DFT results

Within r2SCAN+rVV10, triclinic CdC2O2N2H6I2 in P-1, triclinic is found to have an electric field gradient Vzz at Cd of 3.10 ×10²¹ V/m², a quadrupole asymmetry parameter for cadmium of 0.39, an electric field gradient Vzz at C of 4.25 ×10²¹ V/m², a quadrupole asymmetry parameter for carbon of 0.56, an electric field gradient Vzz at O of -11.2 ×10²¹ V/m² and a quadrupole asymmetry parameter for oxygen of 0.77.

Within r2SCAN+U, tetragonal K6Co2O5 (potassium cobalt oxide) in P4_2/mnm, tetragonal is found to have an electric field gradient Vzz at Co of 5.23 ×10²¹ V/m², a quadrupole asymmetry parameter for cobalt of 0.35, a magnitude of the Co quadrupole coupling constant of 53.1 MHz and a maximum cobalt nuclear quadrupole resonance (NQR) frequency of 11.2 MHz.

Within r2SCAN+rVV10, orthorhombic Sr-Pd-Bi compound Sr2PdBi3 in Pmm2, orthorhombic is found to have an electric field gradient Vzz at Pd of -8.40 ×10²¹ V/m², a quadrupole asymmetry parameter for palladium of 0.39, a magnitude of the Pd quadrupole coupling constant of 134 MHz and a maximum palladium nuclear quadrupole resonance (NQR) frequency of 39.1 MHz.

Within r2SCAN+rVV10, Bi2ZnS4 in Fd-3m is found to have an electric field gradient Vzz at Bi of -3.72 ×10²¹ V/m², a quadrupole asymmetry parameter for bismuth of 0.00, a magnitude of the Bi quadrupole coupling constant of 38.0 MHz, a maximum bismuth nuclear quadrupole resonance (NQR) frequency of 6.33 MHz, an electric field gradient Vzz at Zn of 0.00 ×10²¹ V/m² and an electric field gradient Vzz at S of 5.85 ×10²¹ V/m².

Within DFT-r2SCAN, rhombohedral ordered Cr2Se1.5S1.5 in R3, rhombohedral is found to have an electric field gradient Vzz at Se of 7.47 ×10²¹ V/m², a quadrupole asymmetry parameter for selenium of 0.36, an electric field gradient Vzz at S of 3.70 ×10²¹ V/m², a quadrupole asymmetry parameter for sulfur of 0.24, a magnitude of the S quadrupole coupling constant of 6.21 MHz and a maximum sulfur nuclear quadrupole resonance (NQR) frequency of 3.14 MHz.

Within DFT-r2SCAN, monoclinic F4K2O2W in C2/m, monoclinic is found to have an electric field gradient Vzz at O of -5.78 ×10²¹ V/m², a quadrupole asymmetry parameter for oxygen of 0.01, a magnitude of the O quadrupole coupling constant of 3.58 MHz, a maximum oxygen nuclear quadrupole resonance (NQR) frequency of 1.07 MHz, an electric field gradient Vzz at F of -7.89 ×10²¹ V/m² and a quadrupole asymmetry parameter for fluorine of 0.93.

orthorhombic AsO4V in Pnna, orthorhombic was studied in DFT-r2SCAN, where its electric field gradient Vzz at V equals -5.94 ×10²¹ V/m², its quadrupole asymmetry parameter for vanadium equals 0.81, its magnitude of the V quadrupole coupling constant equals 7.47 MHz, its maximum vanadium nuclear quadrupole resonance (NQR) frequency equals 1.49 MHz, its electric field gradient Vzz at As equals -26.0 ×10²¹ V/m² and its quadrupole asymmetry parameter for arsenic equals 0.69.

Ca2FePdN in P4/mmm was studied in DFT-r2SCAN, where its electric field gradient Vzz at Ca equals -5.03 ×10²¹ V/m², its quadrupole asymmetry parameter for calcium equals 0.05, its magnitude of the Ca quadrupole coupling constant equals 4.96 MHz, its maximum calcium nuclear quadrupole resonance (NQR) frequency equals 1.06 MHz, its electric field gradient Vzz at Fe equals -12.4 ×10²¹ V/m² and its quadrupole asymmetry parameter for iron equals 0.00.

Sc3CoRu2Sn3 in P-62m was studied in DFT-r2SCAN, where its electric field gradient Vzz at Sc equals 2.15 ×10²¹ V/m², its quadrupole asymmetry parameter for scandium equals 0.04, its magnitude of the Sc quadrupole coupling constant equals 11.4 MHz, its maximum scandium nuclear quadrupole resonance (NQR) frequency equals 2.45 MHz, its electric field gradient Vzz at Co equals 12.2 ×10²¹ V/m² and its quadrupole asymmetry parameter for cobalt equals 0.00.

SrAc2Se4 in I-42d was studied in r2SCAN+rVV10, where its electric field gradient Vzz at Sr equals 2.54 ×10²¹ V/m², its quadrupole asymmetry parameter for strontium equals 0.00, its magnitude of the Sr quadrupole coupling constant equals 18.7 MHz, its maximum strontium nuclear quadrupole resonance (NQR) frequency equals 3.12 MHz, its electric field gradient Vzz at Ac equals 11.2 ×10²¹ V/m² and its quadrupole asymmetry parameter for actinium equals 0.31.

Within DFT-r2SCAN, monoclinic NdBiO4 (neodymium bismuth oxide) in P2/c, monoclinic is found to have an electric field gradient Vzz at Bi of -20.9 ×10²¹ V/m², a quadrupole asymmetry parameter for bismuth of 0.17, a magnitude of the Bi quadrupole coupling constant of 213 MHz and a maximum bismuth nuclear quadrupole resonance (NQR) frequency of 35.5 MHz.

Within r2SCAN+rVV10, Cs4SrSn3Te9 in R3 is found to have an electric field gradient Vzz at Sr of -1.24 ×10²¹ V/m², a quadrupole asymmetry parameter for strontium of 0.00, a magnitude of the Sr quadrupole coupling constant of 9.18 MHz, a maximum strontium nuclear quadrupole resonance (NQR) frequency of 1.53 MHz, an electric field gradient Vzz at Sn of 8.19 ×10²¹ V/m² and a quadrupole asymmetry parameter for tin of 0.84.

monoclinic KGa3I8 (potassium gallium iodide) in C2/m, monoclinic was studied in r2SCAN+rVV10, where its electric field gradient Vzz at K equals -1.16 ×10²¹ V/m², its quadrupole asymmetry parameter for potassium equals 0.86, its magnitude of the K quadrupole coupling constant equals 1.70 MHz and its maximum potassium nuclear quadrupole resonance (NQR) frequency equals 0.948 MHz.

Within r2SCAN+U, orthorhombic NpZr2F11 (neptunium zirconium fluoride) in Ibam, orthorhombic is found to have an electric field gradient Vzz at Zr of -6.55 ×10²¹ V/m², a quadrupole asymmetry parameter for zirconium of 0.38, a magnitude of the Zr quadrupole coupling constant of 27.9 MHz and a maximum zirconium nuclear quadrupole resonance (NQR) frequency of 8.14 MHz.

Within DFT-r2SCAN, monoclinic Sc-Cu-Zn compound ScCuZn3 in P2_1/m, monoclinic is found to have an electric field gradient Vzz at Sc of 2.71 ×10²¹ V/m², a quadrupole asymmetry parameter for scandium of 0.58, a magnitude of the Sc quadrupole coupling constant of 14.4 MHz, a maximum scandium nuclear quadrupole resonance (NQR) frequency of 2.98 MHz, an electric field gradient Vzz at Cu of -2.59 ×10²¹ V/m² and a quadrupole asymmetry parameter for copper of 0.03.

Within r2SCAN+rVV10, orthorhombic Ca2ZnBiSb (calcium zinc bismuth antimonide) in Pmmn, orthorhombic is found to have an electric field gradient Vzz at Ca of 0.59 ×10²¹ V/m², a quadrupole asymmetry parameter for calcium of 0.18, a magnitude of the Ca quadrupole coupling constant of 0.578 MHz, a maximum calcium nuclear quadrupole resonance (NQR) frequency of 0.123 MHz, an electric field gradient Vzz at Zn of 10.7 ×10²¹ V/m² and a quadrupole asymmetry parameter for zinc of 0.15.

Ag2Bi2Al2S3Cl8 in P-62c was studied in r2SCAN+rVV10, where its electric field gradient Vzz at Bi equals -37.5 ×10²¹ V/m², its quadrupole asymmetry parameter for bismuth equals 0.00, its magnitude of the Bi quadrupole coupling constant equals 382 MHz, its maximum bismuth nuclear quadrupole resonance (NQR) frequency equals 63.7 MHz, its electric field gradient Vzz at Al equals -1.11 ×10²¹ V/m² and its quadrupole asymmetry parameter for aluminum equals 0.00.

tetragonal Sc-Mg-Zr-Ag compound ScMgZrAg in P4mm, tetragonal was studied in DFT-r2SCAN, where its electric field gradient Vzz at Sc equals -0.43 ×10²¹ V/m², its quadrupole asymmetry parameter for scandium equals 0.00, its magnitude of the Sc quadrupole coupling constant equals 2.31 MHz, its maximum scandium nuclear quadrupole resonance (NQR) frequency equals 0.495 MHz, its electric field gradient Vzz at Mg equals -0.42 ×10²¹ V/m² and its quadrupole asymmetry parameter for magnesium equals 0.00.

Within r2SCAN+rVV10, CaLa2P in R-3m is found to have an electric field gradient Vzz at Ca of 0.67 ×10²¹ V/m², a quadrupole asymmetry parameter for calcium of 0.00, a magnitude of the Ca quadrupole coupling constant of 0.657 MHz, a maximum calcium nuclear quadrupole resonance (NQR) frequency of 0.141 MHz, an electric field gradient Vzz at La of 4.25 ×10²¹ V/m² and a quadrupole asymmetry parameter for lanthanum of 0.00.

Within DFT-r2SCAN, monoclinic BCY in C2/m, monoclinic is found to have an electric field gradient Vzz at C of -2.99 ×10²¹ V/m² and a quadrupole asymmetry parameter for carbon of 0.05.

Within DFT-r2SCAN, hexagonal AlBiC2Sc4 in P-6m2, hexagonal is found to have an electric field gradient Vzz at Al of -6.11 ×10²¹ V/m², a quadrupole asymmetry parameter for aluminum of 0.00, a magnitude of the Al quadrupole coupling constant of 21.6 MHz, a maximum aluminum nuclear quadrupole resonance (NQR) frequency of 6.49 MHz, an electric field gradient Vzz at C of 0.55 ×10²¹ V/m² and a quadrupole asymmetry parameter for carbon of 0.00.

Within DFT-r2SCAN, tetragonal Zr-Ni-Ir compound ZrNiIr2 in P4/mmm, tetragonal is found to have an electric field gradient Vzz at Zr of -2.88 ×10²¹ V/m², a quadrupole asymmetry parameter for zirconium of 0.00, a magnitude of the Zr quadrupole coupling constant of 12.2 MHz, a maximum zirconium nuclear quadrupole resonance (NQR) frequency of 3.67 MHz, an electric field gradient Vzz at Ni of 1.57 ×10²¹ V/m² and a quadrupole asymmetry parameter for nickel of 0.00.

Within r2SCAN+rVV10, monoclinic K2Sc2HfSe6 (potassium scandium hafnium selenide) in C2/m, monoclinic is found to have an electric field gradient Vzz at K of -1.83 ×10²¹ V/m², a quadrupole asymmetry parameter for potassium of 0.03, a magnitude of the K quadrupole coupling constant of 2.67 MHz, a maximum potassium nuclear quadrupole resonance (NQR) frequency of 1.33 MHz, an electric field gradient Vzz at Sc of -0.25 ×10²¹ V/m² and a quadrupole asymmetry parameter for scandium of 0.55.

tetragonal Rh-Pt-In compound RhPt9In2 in P4/mmm, tetragonal was studied in DFT-r2SCAN, where its electric field gradient Vzz at Rh equals 0.64 ×10²¹ V/m², its quadrupole asymmetry parameter for rhodium equals 0.00, its electric field gradient Vzz at In equals -0.20 ×10²¹ V/m², its quadrupole asymmetry parameter for indium equals 0.00, its magnitude of the In quadrupole coupling constant equals 3.66 MHz and its maximum indium nuclear quadrupole resonance (NQR) frequency equals 0.610 MHz.